Simulation summary

r2SCAN meta-GGA run on Ag2Zn3Al3 (space group R32) finished: ΔH_f = 0.01 eV/atom
r2SCAN meta-GGA run on LaNi8P2 (space group C2/m) finished: ΔH_f = -0.50 eV/atom